DFT results

PBEsol predicts that Cd2SnFe3 (space group P4/mmm) has a net magnetic moment μ of 1.08 μB/atom. rev-vdW-DF2 predicts that PdFe5Mn2 (space group P4mm) has a D(E) averaged from about 0.2 eV below to about 0.2 eV above E_F of 1.157 states/eV per atom, a spin polarization near the Fermi level of 18.56 % and a maximum site-projected spin moment of 2.785 μ_B.